Simulation summary

* Co₅Al₂In (I4/mmm, #139): WC net magnetic moment μ 0.59 Bohr magnetons per atom
* MgPbZnSe3 (P3m1): r2SCANh theoretical electronic band gap 1.82 eV
* BaZrAsPO₈ (Cm, #8), -2.4% equibiaxial strain in (001): r2SCAN first-shell Zr bond distance (max.) 2.102 angstrom, perpendicular strain ε_⊥ along the (001) normal 1.631 %
* ordered VGe₀.₅Si₁.₅ (Amm2, #38), in the W₂GeSi₃ lattice: r2SCAN+rVV10 density of states within about 0.2 eV of the Fermi energy 0.425 states/eV per atom
* SnPbGe₃Si₃ (Pm, #6), -1.6% equibiaxial strain in (001): PBEsol0 volume 23.6 Å³/atom
* Ca₂In₃GaTe₈ (Pm, #6), +2.4% equibiaxial strain in (010): r2SCAN (remark: without LO-TO splitting) ω_max(Γ) 208 cm-1
* GaIn₄As₃P₂ (R3m, #160): r2SCAN (remark: without LO-TO splitting) ω_max(Γ) 331 cm-1
* Ba2Pd2SiGe5 (Amm2), +1.2% shear strain between [010] and [100]: HISS theoretical electronic band gap 0.00 eV
* Bi₂S₃ (R3̄c, #167): rev-vdW-DF2 theoretical minimum direct energy gap 1.405 eV; vs experimental value: Bi2S3 (Pnma): smallest direct gap = 1.7 eV (electrodeposited film)
* Hg₂GeTe₄ (I4̄2m, #121): MACE-MPA-0 (machine-learned potential) G_VRH 11.00 GPa, VRH Young's modulus 26.88 GPa, elastic tensor component C11 25.66 GPa, elastic tensor component C12 8.13 GPa, elastic tensor component C13 13.09 GPa, elastic tensor component C33 26.20 GPa
* SrMgZn₂F₈ (Cmmm, #65): LDA (remark: doubtful) hole effective mass m_h* harmonically averaged over directions 4.931 m_0
* CuAu-ordered CuGaS₂: HSE06 heat of formation -0.73 eV atom⁻¹